Task: estimate the DFT (r2SCAN) result for Zn₅Al [C2/m].
Answer: unscreened plasma energy of the conduction electrons 10.51 eV, lowest of the three principal unscreened plasma energies 9.68 eV, lowest volume plasmon energy E_p 12.87 eV, plasmonic FOM (−Re ε/Im ε) at 633 nm 5.0, opaque-surface solar absorptance α_sol 10 % and daylight transmittance of a 10 nm film 22 %

Task: estimate the DFT (r2SCAN) result for ZrTaSn [P4/nmm].
Answer: unscreened plasma energy of the conduction electrons 3.90 eV, lowest of the three principal unscreened plasma energies 2.58 eV, lowest volume plasmon energy E_p 16.90 eV, opaque-surface solar absorptance α_sol 45 %, daylight transmittance of a 10 nm film 23 % and hyperbolic bandwidth 0.00 eV

Q: What does DFT (r2SCAN) give for Ag4InBi [F-43m]?
A: The unscreened plasma energy of the conduction electrons is 5.78 eV, the lowest volume plasmon energy E_p is 9.70 eV, the plasmonic FOM (−Re ε/Im ε) at 633 nm is 0.28, the opaque-surface solar absorptance α_sol is 29 %, the daylight transmittance of a 10 nm film is 18 % and the mean imaginary dielectric constant ε₂ due to interband transitions at wavelengths of 800 to 2500 nm is 46.

Q: What does DFT (r2SCAN) give for AgBi₂PtO₆ [R3]?
A: The unscreened plasma energy of the conduction electrons is 1.80 eV, the lowest of the three principal unscreened plasma energies is 1.65 eV, the lowest volume plasmon energy E_p is 7.90 eV, the onset of interband transitions is 0.40 eV, the opaque-surface solar absorptance α_sol is 75 % and the daylight transmittance of a 10 nm film is 64 %.

Task: estimate the DFT (r2SCAN) result for Sc5NbZn4 [P4/mmm].
Answer: unscreened plasma energy of the conduction electrons 3.87 eV, lowest of the three principal unscreened plasma energies 3.01 eV, lowest volume plasmon energy E_p 14.08 eV, opaque-surface solar absorptance α_sol 46 %, daylight transmittance of a 10 nm film 28 % and hyperbolic bandwidth 0.00 eV

Q: What does DFT (r2SCAN) give for LaNiRhSbP [P4/nmm]?
A: The unscreened plasma energy of the conduction electrons is 4.11 eV, the lowest of the three principal unscreened plasma energies is 2.16 eV, the lowest volume plasmon energy E_p is 16.32 eV, the opaque-surface solar absorptance α_sol is 49 %, the daylight transmittance of a 10 nm film is 38 % and the hyperbolic bandwidth is 0.00 eV.

Q: What does DFT (r2SCAN) give for ScHf3Zr3N8 [R-3m]?
A: The unscreened plasma energy of the conduction electrons is 5.42 eV, the lowest of the three principal unscreened plasma energies is 5.36 eV, the lowest volume plasmon energy E_p is 14.64 eV, the opaque-surface solar absorptance α_sol is 46 %, the daylight transmittance of a 10 nm film is 77 % and the hyperbolic bandwidth is 0.00 eV.

Q: What does DFT (r2SCAN) give for MoRu₄Al₃ [P4/mmm]?
A: The unscreened plasma energy of the conduction electrons is 4.14 eV, the lowest of the three principal unscreened plasma energies is 3.58 eV, the lowest volume plasmon energy E_p is 23.55 eV, the opaque-surface solar absorptance α_sol is 47 %, the daylight transmittance of a 10 nm film is 15 % and the hyperbolic bandwidth is 0.00 eV.

Task: estimate the DFT (r2SCAN) result for Ti₂TaMo₂ [R-3m].
Answer: unscreened plasma energy of the conduction electrons 4.03 eV, lowest of the three principal unscreened plasma energies 3.93 eV, lowest volume plasmon energy E_p 10.56 eV, opaque-surface solar absorptance α_sol 38 %, daylight transmittance of a 10 nm film 20 % and hyperbolic bandwidth 0.00 eV

Q: What does DFT (r2SCAN) give for Ca₂Pt₄Zn₃Al [P-4m2]?
A: The unscreened plasma energy of the conduction electrons is 4.55 eV, the lowest of the three principal unscreened plasma energies is 4.07 eV, the plasmonic FOM (−Re ε/Im ε) at 633 nm is 0.62, the opaque-surface solar absorptance α_sol is 34 %, the daylight transmittance of a 10 nm film is 28 % and the hyperbolic bandwidth is 0.00 eV.

Q: What does DFT (r2SCAN) give for YSc₂P₃ [Immm]?
A: The unscreened plasma energy of the conduction electrons is 2.35 eV, the lowest volume plasmon energy E_p is 0.58 eV, the energy width of the transparent range above the plasmon is 0.26 eV, the opaque-surface solar absorptance α_sol is 60 %, the daylight transmittance of a 10 nm film is 34 % and the hyperbolic bandwidth is 0.00 eV.

Task: estimate the DFT (r2SCAN) result for MgHf₂Zr₃N₆ [C2/m].
Answer: unscreened plasma energy of the conduction electrons 5.64 eV, lowest of the three principal unscreened plasma energies 4.82 eV, lowest volume plasmon energy E_p 2.80 eV, energy width of the transparent range above the plasmon 0.00 eV, plasmonic FOM (−Re ε/Im ε) at 633 nm 2.4 and opaque-surface solar absorptance α_sol 31 %

Q: What does DFT (r2SCAN) give for LaIrInGa4 [P4/mmm]?
A: The unscreened plasma energy of the conduction electrons is 4.71 eV, the lowest of the three principal unscreened plasma energies is 3.67 eV, the lowest volume plasmon energy E_p is 13.54 eV, the plasmonic FOM (−Re ε/Im ε) at 633 nm is 0.19, the opaque-surface solar absorptance α_sol is 42 % and the daylight transmittance of a 10 nm film is 29 %.

Q: What does r²SCAN+rVV10 give for ZrTa₂Te₆ [C2/m]?
A: The unscreened plasma energy of the conduction electrons is 3.41 eV, the lowest of the three principal unscreened plasma energies is 1.66 eV, the lowest volume plasmon energy E_p is 17.95 eV, the opaque-surface solar absorptance α_sol is 57 %, the daylight transmittance of a 10 nm film is 56 % and the hyperbolic bandwidth is 0.00 eV.

Task: estimate the DFT (r2SCAN) result for LaPtAl₃ [Pnma].
Answer: unscreened plasma energy of the conduction electrons 3.31 eV, lowest of the three principal unscreened plasma energies 2.29 eV, lowest volume plasmon energy E_p 14.49 eV, opaque-surface solar absorptance α_sol 45 %, daylight transmittance of a 10 nm film 23 % and hyperbolic bandwidth 0.00 eV

Q: What does DFT (r2SCAN) give for Ca₅LaIn₆ [Cmmm]?
A: The unscreened plasma energy of the conduction electrons is 4.56 eV, the lowest of the three principal unscreened plasma energies is 4.24 eV, the lowest volume plasmon energy E_p is 10.63 eV, the plasmonic FOM (−Re ε/Im ε) at 633 nm is 0.46, the opaque-surface solar absorptance α_sol is 36 % and the daylight transmittance of a 10 nm film is 27 %.

Task: estimate the DFT (r2SCAN) result for Y2HfAs3 [P-3m1].
Answer: unscreened plasma energy of the conduction electrons 3.86 eV, lowest of the three principal unscreened plasma energies 2.89 eV, lowest volume plasmon energy E_p 17.31 eV, opaque-surface solar absorptance α_sol 59 %, daylight transmittance of a 10 nm film 43 % and hyperbolic bandwidth 0.10 eV

Q: What does DFT (r2SCAN) give for Hf2Ni3Cu4 [C2/m]?
A: The unscreened plasma energy of the conduction electrons is 3.06 eV, the lowest of the three principal unscreened plasma energies is 2.77 eV, the lowest volume plasmon energy E_p is 12.51 eV, the plasmonic FOM (−Re ε/Im ε) at 633 nm is 0.37, the opaque-surface solar absorptance α_sol is 36 % and the daylight transmittance of a 10 nm film is 25 %.

Task: estimate the DFT (r2SCAN) result for Sr₂Rh₃IrGe₄ [P-4m2].
Answer: unscreened plasma energy of the conduction electrons 3.97 eV, lowest of the three principal unscreened plasma energies 3.44 eV, lowest volume plasmon energy E_p 13.61 eV, opaque-surface solar absorptance α_sol 49 %, daylight transmittance of a 10 nm film 32 % and hyperbolic bandwidth 0.00 eV

Task: estimate the DFT (r2SCAN) result for Tm₂MgGe₂ [P4/mbm].
Answer: unscreened plasma energy of the conduction electrons 2.85 eV, lowest of the three principal unscreened plasma energies 2.50 eV, lowest volume plasmon energy E_p 15.22 eV, opaque-surface solar absorptance α_sol 53 %, daylight transmittance of a 10 nm film 22 % and hyperbolic bandwidth 0.00 eV

Q: What does DFT (r2SCAN) give for Rh₄AlSi₃ [R3]?
A: The unscreened plasma energy of the conduction electrons is 3.04 eV, the lowest volume plasmon energy E_p is 21.63 eV, the opaque-surface solar absorptance α_sol is 54 %, the daylight transmittance of a 10 nm film is 31 %, the hyperbolic bandwidth is 0.00 eV and the mean imaginary dielectric constant ε₂ due to interband transitions at wavelengths of 800 to 2500 nm is 18.

Task: estimate the DFT (r2SCAN) result for CaRu₂Al₁₀ [Cmcm].
Answer: unscreened plasma energy of the conduction electrons 2.48 eV, lowest of the three principal unscreened plasma energies 2.21 eV, lowest volume plasmon energy E_p 16.97 eV, opaque-surface solar absorptance α_sol 44 %, daylight transmittance of a 10 nm film 13 % and hyperbolic bandwidth 0.00 eV

Q: What does DFT (r2SCAN) give for Pt6ZnGa8 [R-3]?
A: The unscreened plasma energy of the conduction electrons is 5.42 eV, the lowest of the three principal unscreened plasma energies is 4.45 eV, the lowest volume plasmon energy E_p is 14.51 eV, the opaque-surface solar absorptance α_sol is 43 %, the daylight transmittance of a 10 nm film is 25 % and the hyperbolic bandwidth is 0.00 eV.

Task: estimate the r²SCAN+rVV10 result for In₃SbS₂ [Pmn2₁].
Answer: unscreened plasma energy of the conduction electrons 4.67 eV, lowest of the three principal unscreened plasma energies 3.13 eV, lowest volume plasmon energy E_p 14.55 eV, opaque-surface solar absorptance α_sol 48 %, daylight transmittance of a 10 nm film 32 % and hyperbolic bandwidth 0.00 eV